First-principles data

At the PET-OMat-S (machine-learned potential) level, Li$_3$AgBr$_3$I (#8) shows a Voigt–Reuss–Hill shear modulus of 5.99 GPa, a Hill-averaged Young's modulus of 16.28 GPa, a ν (Hill average) of 0.360, a longitudinal acoustic velocity (polycrystalline average) of 2.759 km s⁻¹, a transverse acoustic velocity v$_T$ in polycrystalline form of 1.291 km s⁻¹ and a θ$_D$ from the mean sound velocity of 141.4 K.
At the mTASK level, LuBrI$_2$ (#11) ((010)-plane biaxial strain: +1.5%) shows a calculated VBM–CBM gap of 4.09 eV.
According to r2SCAN+rVV10+SOC, CuGaSeTe (#24) ((100)-plane biaxial strain: +2.4%) has a V/N of 24.6 Å³ per atom.
At the SOGGA level, Ag$_2$HgGeS$_2$Te$_2$ (#42) shows a DOS within ~0.2 eV of E$_F$ of 0.091 states/eV per atom.